First-principles data

ZrY2N3 in C2/m by PBEsol → V/N 13.3 A^3/atom
SnCaAg2Cl6 in R3 by PET-MAD-S 1.6 (machine-learned potential) → min. optical phonon freq. at Γ (imag. as negative) 38.81 1/cm
PbIn4S3 in I4/mmm by HSE06 → computed energy band gap 0.00 eV
Ga3P2Sb in Imm2 by PBEsol → bulk elastic modulus 71 GPa